4H-SiC [P63mc], B on C's site next to interstitial O, in its lowest form at each charge / HSE (remark: not checked against measurements) / E(+/2+) - E_VBM 0.03 eV / ∂(ε(+2/+1) − E_VBM)/∂P 3 meV/GPa / linear pressure coefficient of E_CBM − ε(+2/+1) -1 meV/GPa
zincblende indium(III) phosphide [F-43m], point defect Nb_In / HSE (remark: less sure for a partly filled d or f shell) / E(0/+) - E_VBM 0.60 eV / E_CBM - E(0/+) 0.81 eV
ordered Ge0.25Si0.75 [P-4m2], point defect Mo_Si, chemically ordered alloy, 1c position with a first shell of 4 Si at a mean radius of 2.36 Å / DD-RSH-CAM (remark: less sure for a partly filled d or f shell; a charge may not be stable; this method missed its lab check) / E(-/0) - E_VBM 0.89 eV / E_CBM - E(-/0) 0.00 eV
titanium interstitial embedded in the layer of an unsupported 2H-MoS2 monolayer / r2SCAN+rVV10 (remark: such values missed their lab check) / E(2-/-) - E_VBM 2.30 eV / E_CBM - E(2-/-) -0.54 eV / position of the -1/-2 defect transition level relative to E_vac -3.86 eV
Ga on Sn's site in free-standing monolayer SnS (puckered) / dielectric-dependent range-separated hybrid r2SCAN (remark: one charge is never the lowest in HSE06 (negative U); such values missed their lab check) / E(0/+) - E_VBM 1.62 eV / E_CBM - E(0/+) 1.46 eV / position of the +1/0 defect transition level relative to E_vac -4.05 eV / E(-/0) - E_VBM 1.72 eV / E_CBM - E(-/0) 1.37 eV / position of the 0/-1 defect transition level relative to E_vac -3.96 eV
ordered Ga0.125Al0.875N [Cm], point defect Si_i, alloy with ordered site occupancies / DD-RSH-CAM (remark: a lower state may be missing; this method missed its lab check) / E(2-/-) - E_VBM 5.05 eV / E_CBM - E(2-/-) 0.93 eV
InGaZnO4 [P2/m], W on Ga's site, with its cations ordered, net spin 0 μB at charge +3 and 1 μB at charge +2 / DD-r2SCAN / E(2+/3+) - E_VBM 2.66 eV / E_CBM - E(2+/3+) 1.42 eV
silicon carbodiimide nitride [Aea2], point defect Zn_i / HSE (remark: a lower state may be missing; the host's gap may be too narrow; this method missed its lab check) / E(0/2+) - E_VBM 2.71 eV / E_CBM - E(0/2+) 3.10 eV
hafnia [Pca21], point defect Ba_Hf / HSE (remark: the host's gap may be too narrow) / E(-/0) - E_VBM 1.02 eV / E_CBM - E(-/0) 5.05 eV / E(2-/-) - E_VBM 1.46 eV / E_CBM - E(2-/-) 4.62 eV
tungstenite (tungsten disulphide) [P63/mmc], point defect P_i / r2SCAN+rVV10 with HSE06 band edges + a hydrogenic model with r2SCAN's band mass (remark: a lower state may be missing) / E(-/0) - E_VBM 0.09 eV / E_CBM - E(-/0) 1.49 eV
rhombohedral yttrium oxyfluoride [R-3m], point defect S_O / r2SCAN with HSE06 band edges (remark: the carriers may be the host's own; a charge may not be stable; the host's gap may be too narrow; the carriers probably lie mostly on the host's atoms) / E(-/0) - E_VBM 6.00 eV / E_CBM - E(-/0) 0.64 eV / E(2-/-) - E_VBM 6.13 eV / E_CBM - E(2-/-) 0.50 eV
polar orthorhombic zirconium dioxide, point defect F_i / r2SCAN with HSE06 band edges (remark: a lower state may be missing; the guest may have taken a host atom's site; the host's gap may be too narrow; the carriers probably lie mostly on the host's atoms) / E(-/+) - E_VBM 1.73 eV / E_CBM - E(-/+) 3.77 eV
GeAsSe [Pnna], point defect Cu_i / HSE (remark: not converged with the cell's size; a lower state may be missing; less sure for a partly filled d or f shell; this method missed its lab check) / E(-/+) - E_VBM 2.03 eV / E_CBM - E(-/+) 0.28 eV
arsenic selenide [C2/m], point defect Cr_As, at the 4i position with 6 Se nearest neighbours at 2.68 Å on average / DD-RSH-CAM (remark: less sure for a partly filled d or f shell; a charge may not be stable; this method missed its lab check) / E(-/0) - E_VBM 0.88 eV / E_CBM - E(-/0) 0.05 eV
beta-silicon nitride [P63/m], Si_N–Vac_N complex, N sites: CN = 3 to Si, d_avg = 1.73 Å, and CN = 3 to Si, d_avg = 1.74 Å, M = 0 μB (q = +2), 1 μB (q = +1), metastable at q = +2 / DD-r2SCAN / E(+/2+) - E_VBM 1.96 eV / E_CBM - E(+/2+) 4.99 eV
Si2ON2 [Cmc21], Re on Si's site / HSE (remark: spin-orbit coupling matters here, and is left out; less sure for a partly filled d or f shell; a charge may not be stable; the carriers may be the host's own; the host's gap may be too narrow) / E(4-/3-) - E_VBM 6.37 eV / E_CBM - E(4-/3-) 0.23 eV
an adatom of Ti on free-standing monolayer 1T-HfS2 / r2SCAN+rVV10 (remark: such values missed their lab check) / E(+/2+) - E_VBM 0.48 eV / E_CBM - E(+/2+) 1.14 eV / position of the +2/+1 defect transition level relative to E_vac -6.23 eV / E(0/+) - E_VBM 1.28 eV / E_CBM - E(0/+) 0.34 eV / position of the +1/0 defect transition level relative to E_vac -5.43 eV
zinc-blende AlP [F-43m], Ni on Al's site / r2SCAN with HSE06 band edges (remark: less sure for a partly filled d or f shell; this method missed its lab check) / E(-/0) - E_VBM 1.15 eV / E_CBM - E(-/0) 1.14 eV
yttrium atom replacing selenium in a free-standing 2H-MoSe2 monolayer / r2SCAN+rVV10 (remark: such values missed their lab check) / E(0/+) - E_VBM 0.33 eV / E_CBM - E(0/+) 1.24 eV / position of the +1/0 defect transition level relative to E_vac -5.25 eV / E(-/0) - E_VBM 1.28 eV / E_CBM - E(-/0) 0.29 eV / position of the 0/-1 defect transition level relative to E_vac -4.30 eV
wurtzite gallium(III) nitride [P63mc], point defect Ge_N, spin-polarized, total moment 1 μB at charge state +4 and 2 μB at charge state +3, not the lowest-energy structure but a metastable one at charge state +4 / HSE (remark: it has rearranged away from the named sites; one charge is never the lowest (negative U); the same atoms are lower as another defect; the spin is unsure) / E(3+/4+) - E_VBM 0.29 eV / E_CBM - E(3+/4+) 2.93 eV
alpha-germanium monoselenide [Pnma], point defect Ti_Ge / HSE (remark: less sure for a partly filled d or f shell; a charge may not be stable; this method missed its lab check) / E(2-/0) - E_VBM 1.32 eV / E_CBM - E(2-/0) 0.04 eV
Se-substitutional In in freestanding ML InSe / HSE (remark: such values missed their lab check) / E(-/0) - E_VBM 1.86 eV / E_CBM - E(-/0) 0.41 eV / position of the 0/-1 defect transition level relative to E_vac -4.58 eV
Se_S in free-standing monolayer 1T-SnS2 / HSE (remark: one charge is never the lowest in HSE06 (negative U); a charge is only barely stable; such values missed their lab check) / E(+/2+) - E_VBM 0.45 eV / E_CBM - E(+/2+) 2.08 eV / position of the +2/+1 defect transition level relative to E_vac -7.00 eV
ordered Sc0.125Al0.875N [Cm], point defect Sn_Sc, alloy with ordered site occupancies / DD-RSH-CAM (remark: this method missed its lab check) / E(-/+) - E_VBM 5.27 eV / E_CBM - E(-/+) 0.75 eV
corundum-type gallium(III) oxide, point defect Al_i / r2SCAN with HSE06 band edges + a hydrogenic model with r2SCAN's band mass (remark: a lower state may be missing; the host's gap may be too narrow) / E(+/2+) - E_VBM 4.57 eV / E_CBM - E(+/2+) 0.07 eV / E(0/+) - E_VBM 4.62 eV / E_CBM - E(0/+) 0.02 eV
titanium atom replacing selenium in a free-standing 2H-WSe2 monolayer / HSE (remark: a charge is only barely stable; such values missed their lab check) / E(-/0) - E_VBM 2.01 eV / E_CBM - E(-/0) 0.06 eV / position of the 0/-1 defect transition level relative to E_vac -3.46 eV
cubic scandia [Ia-3], point defect Na_i / DD-RSH-CAM (remark: a lower state may be missing; the carriers may be the host's own; the host's gap may be too wide; this method missed its lab check) / E(0/+) - E_VBM 6.10 eV / E_CBM - E(0/+) 1.18 eV
an adatom of Al on free-standing monolayer 1T-ZrSe2 / rev-vdW-DF2 (remark: such values missed their lab check) / E(+/2+) - E_VBM -0.28 eV / E_CBM - E(+/2+) 0.73 eV / position of the +2/+1 defect transition level relative to E_vac -6.04 eV
alpha-stannous oxide [P4/nmm], point defect Ta_i / DD-RSH-CAM (remark: an unsure finite-size correction; a lower state may be missing; spin-orbit coupling matters here, and is left out; less sure for a partly filled d or f shell; a charge may not be stable; the host's gap may be too wide; this method missed its lab check) / E(2+/3+) - E_VBM 0.15 eV / E_CBM - E(2+/3+) 0.35 eV / E(+/2+) - E_VBM 0.28 eV / E_CBM - E(+/2+) 0.22 eV / E(0/+) - E_VBM 0.32 eV / E_CBM - E(0/+) 0.18 eV
c-silicon, S_Si–Ni_i complex, spin-polarized, total moment 0 μB at charge state 0 and 1 μB at charge state -1, not the lowest-energy structure but a metastable one at charge state 0 / r²SCAN (remark: it has rearranged away from the named sites; this method missed its lab check) / E(-/0) - E_VBM 0.54 eV / E_CBM - E(-/0) 0.23 eV
rutile germania [P42/mnm], N_O–Vac_O complex, minimum-energy configuration at every charge state / DD-r2SCAN (remark: not checked against measurements) / E(+/2+) - E_VBM 2.00 eV / ∂(ε(+2/+1) − E_VBM)/∂P -6 meV/GPa / linear pressure coefficient of E_CBM − ε(+2/+1) 59 meV/GPa
1T-HfSe2 (monolayer, free-standing), defect: Ni adatom / HSE (remark: the same atoms are lower as another defect; such values missed their lab check) / E(0/+) - E_VBM 0.70 eV / E_CBM - E(0/+) 0.66 eV / position of the +1/0 defect transition level relative to E_vac -5.44 eV